Simulation summary

Calculations on an added oxygen atom in amorphous WSi2 (one cell, deepest site, nearby atoms: Si 1.68 Å, Si 1.71 Å, W 2.29 Å, ZPE omitted) with RPBE on rescaled r²SCAN geometries (remark: not checked against measurements; the glass itself settled at a site, which makes this unsure; a learned potential made the glass) yield a dissolution energy per atom from gaseous triplet O2 at the most stable site of -2.07 eV.
Calculations on an extra Cl atom in amorphous W2N (mean over cells, without zero-point energy) with PBEsol on rescaled r²SCAN geometries (remark: not checked against measurements; the glass itself settled at a site, which makes this unsure; a cell of the glass isn't fully settled; a most stable site has a host atom moved to another place, and a lower one may have been missed; a learned potential made the glass) yield a solution energy E_sol at the lowest-energy site (per atom, referenced to Cl2 gas) of -0.03 eV.
With RPBE on rescaled r²SCAN geometries, we obtain for an extra S atom in amorphous W2N (in one cell, at the most stable site, with nearby atoms W 2.35, W 2.37, W 2.47, W 2.49, W 2.53, N 2.62, N 2.66 Å away, without zero-point energy) (remark: not checked against measurements; a site's energy may be too low, if the glass itself settled; a cell of the glass isn't fully settled; a most stable site has a host atom moved to another place, and a lower one may have been missed; a learned potential made the glass) a dissolution energy per atom from gaseous triplet S2 at the most stable site of -1.22 eV.
Calculations on an added oxygen atom in amorphous Zr41Si11N48 (not ZPE-corrected, mean across cells) with PBEsol on rescaled r²SCAN geometries (remark: not checked against measurements; a most stable site has a host atom moved to another place, and a lower one may have been missed; the glass itself settled at a site, which makes this unsure; a site's energy may be too low, if the glass itself settled; a learned potential made the glass) yield a dissolution energy per atom from gaseous triplet O2 at the most stable site of -4.91 eV.
Calculations on an added bromine atom in amorphous WN (not ZPE-corrected, mean across cells) with PBEsol on rescaled r²SCAN geometries (remark: not checked against measurements; a site's energy may be too low, if the glass itself settled; a most stable site has a host atom moved to another place, and a lower one may have been missed; the glass itself settled at a site, which makes this unsure; a learned potential made the glass) yield a solution energy E_sol at the lowest-energy site (per atom, referenced to Br2 gas) of 0.23 eV.
With PBEsol on rescaled r²SCAN geometries, we obtain for an added oxygen atom in amorphous Ru80P20 (most favorable site in a single supercell, 1.97, 2.01, 2.01 and 2.04 Å from nearby Ru atoms, zero-point energy not included) (remark: not checked against measurements; a learned potential made the glass) a dissolution energy per atom from gaseous triplet O2 at the most stable site of -0.60 eV.
Calculations on an added chlorine atom in amorphous Ru70Ta30 (in one cell, at the most stable site, with nearby atoms Ru 2.32, Ru 2.35, Ru 2.46, Ta 2.50, Ta 2.59, Ta 2.62 Å away, without zero-point energy) with r2SCAN (remark: not checked against measurements; a learned potential made the glass) yield a solution energy E_sol at the lowest-energy site (per atom, referenced to Cl2 gas) of 0.88 eV.
With r2SCAN, we obtain for an added bromine atom in amorphous TiSi (one supercell, lowest-energy site, neighbors Ti 2.56, Ti 2.58, Ti 2.61, Ti 2.62, Ti 2.77, Ti 2.83 Å, no zero-point energy) (remark: not checked against measurements; a site's energy may be too low, if the glass itself settled; a most stable site has a host atom moved to another place, and a lower one may have been missed; a learned potential made the glass) a solution energy E_sol at the lowest-energy site (per atom, referenced to Br2 gas) of 0.37 eV.
Calculations on an extra He atom in amorphous Ti35Si22N43 (in one cell, at the most stable site, with nearby atoms N 2.35, Ti 2.42, N 2.45, N 2.46, Si 2.57, N 2.61, Ti 3.02, Ti 3.07 Å away, without zero-point energy) with RPBE on rescaled r²SCAN geometries (remark: not checked against measurements; the glass itself settled at a site, which makes this unsure; a most stable site has a host atom moved to another place, and a lower one may have been missed; a learned potential made the glass) yield a solution energy of helium at the most stable site per atom, w.r.t. He gas of 0.71 eV.
Calculations on an added chlorine atom in amorphous W64B20N16 (in one cell, at the most stable site, with nearby atoms W 2.45, W 2.49, W 2.66, W 2.73, N 2.77, N 2.81, N 2.81, N 2.82, W 2.93, W 3.09 Å away, without zero-point energy) with PBEsol on rescaled r²SCAN geometries (remark: not checked against measurements; a most stable site has a host atom moved to another place, and a lower one may have been missed; a learned potential made the glass) yield a solution energy E_sol at the lowest-energy site (per atom, referenced to Cl2 gas) of 0.45 eV.
Calculations on an added oxygen atom in amorphous Ni50Ta50 (single periodic cell, energetically preferred site, surrounded by Ta at 2.06, 2.10, 2.18, 2.20, 2.31 Å, static energies without ZPE) with PBEsol on rescaled r²SCAN geometries (remark: not checked against measurements; the glass itself settled at a site, which makes this unsure; a most stable site has a host atom moved to another place, and a lower one may have been missed; a learned potential made the glass) yield a dissolution energy per atom from gaseous triplet O2 at the most stable site of -4.13 eV.
Calculations on an extra O atom in amorphous W50Si20N30 (in one cell, at the most stable site, with nearby atoms Si 1.65, W 2.00, W 2.15 Å away, without zero-point energy) with r2SCAN (remark: not checked against measurements; a learned potential made the glass) yield a dissolution energy per atom from gaseous triplet O2 at the most stable site of -3.32 eV.
With PBEsol on rescaled r²SCAN geometries, we obtain for an added oxygen atom in amorphous W2C (most favorable site in a single supercell, 2.02, 2.05, 2.09 and 2.16 Å from nearby W atoms, zero-point energy not included) (remark: not checked against measurements; a most stable site has a host atom moved to another place, and a lower one may have been missed; a learned potential made the glass) a dissolution energy per atom from gaseous triplet O2 at the most stable site of -2.93 eV.
Calculations on an extra B atom in amorphous Ti60Ni40 (in one cell, at the most stable site, with nearby atoms Ni 1.97, Ni 2.08, Ni 2.13, Ti 2.25, Ti 2.30, Ti 2.31, Ti 2.36, Ti 2.43 Å away, without zero-point energy) with RPBE on rescaled r²SCAN geometries (remark: not checked against measurements; a learned potential made the glass) yield an E_sol per atom at the most stable site, α-rhombohedral B reference of -0.99 eV.
Calculations on an extra F atom in amorphous Ir45Ta55 (in one cell, at the most stable site, with nearby atoms Ta 2.13, Ta 2.22, Ta 2.22 Å away, without zero-point energy) with r2SCAN (remark: not checked against measurements; a site's energy may be too low, if the glass itself settled; a most stable site has a host atom moved to another place, and a lower one may have been missed; a learned potential made the glass) yield a solution energy E_sol at the lowest-energy site (per atom, referenced to F2 gas) of -2.73 eV.
Calculations on an added nitrogen atom in amorphous Ti35Si22N43 (in one cell, at the most stable site, with nearby atoms Si 1.73, Ti 2.03, Ti 2.06, Ti 2.28, Ti 2.31 Å away, without zero-point energy) with PBEsol on rescaled r²SCAN geometries (remark: not checked against measurements; a learned potential made the glass) yield a solution energy E_sol at the lowest-energy site (per atom, referenced to N2 gas) of -2.35 eV.
Calculations on an added nitrogen atom in amorphous TaC (not ZPE-corrected, mean across cells) with RPBE on rescaled r²SCAN geometries (remark: not checked against measurements; the glass itself settled at a site, which makes this unsure; a cell of the glass isn't fully settled; a most stable site has a host atom moved to another place, and a lower one may have been missed; a site's energy may be too low, if the glass itself settled; a learned potential made the glass) yield a solution energy E_sol at the lowest-energy site (per atom, referenced to N2 gas) of -1.32 eV.
Calculations on an added helium atom in amorphous TaN (in one cell, at the most stable site, with nearby atoms N 2.36, N 2.40, N 2.48, N 2.53, N 2.57, N 2.63, Ta 2.81, Ta 2.81, Ta 2.89, Ta 3.00, Ta 3.08, Ta 3.13, Ta 3.22, Ta 3.36, Ta 3.36, Ta 3.37 Å away, without zero-point energy) with PBEsol on rescaled r²SCAN geometries (remark: not checked against measurements; a learned potential made the glass) yield a solution energy of helium at the most stable site per atom, w.r.t. He gas of 0.55 eV.
With PBEsol on rescaled r²SCAN geometries, we obtain for an extra Br atom in amorphous Ti37Al27C36 (mean over cells, without zero-point energy) (remark: not checked against measurements; a most stable site has a host atom moved to another place, and a lower one may have been missed; a site's energy may be too low, if the glass itself settled; the glass itself settled at a site, which makes this unsure; a learned potential made the glass) a solution energy E_sol at the lowest-energy site (per atom, referenced to Br2 gas) of -0.28 eV.
With RPBE on rescaled r²SCAN geometries, we obtain for an extra He atom in amorphous TiN (in one cell, at the most stable site, with nearby atoms N 2.33, N 2.43, Ti 2.43, N 2.47, Ti 2.87, Ti 2.88, Ti 2.89, Ti 3.05 Å away, without zero-point energy) (remark: not checked against measurements; a learned potential made the glass) a solution energy of helium at the most stable site per atom, w.r.t. He gas of 0.75 eV.
Calculations on an extra S atom in amorphous TiN (in one cell, at the most stable site, with nearby atoms Ti 2.39, Ti 2.50, Ti 2.53, Ti 2.55, Ti 2.62, Ti 2.71 Å away, without zero-point energy) with RPBE on rescaled r²SCAN geometries (remark: not checked against measurements; a site's energy may be too low, if the glass itself settled; a most stable site has a host atom moved to another place, and a lower one may have been missed; a learned potential made the glass) yield a dissolution energy per atom from gaseous triplet S2 at the most stable site of -2.58 eV.
With RPBE on rescaled r²SCAN geometries, we obtain for an added nitrogen atom in amorphous TiN (not ZPE-corrected, mean across cells) (remark: not checked against measurements; a most stable site has a host atom moved to another place, and a lower one may have been missed; a learned potential made the glass) a solution energy E_sol at the lowest-energy site (per atom, referenced to N2 gas) of -1.63 eV.
Calculations on an added chlorine atom in amorphous Ir45Ta55 (one supercell, lowest-energy site, neighbors Ta 2.41, Ta 2.42, Ta 2.49, Ta 2.52, Ta 2.52, Ta 2.69 Å, no zero-point energy) with PBEsol on rescaled r²SCAN geometries (remark: not checked against measurements; the glass itself settled at a site, which makes this unsure; a most stable site has a host atom moved to another place, and a lower one may have been missed; a learned potential made the glass) yield a solution energy E_sol at the lowest-energy site (per atom, referenced to Cl2 gas) of 0.25 eV.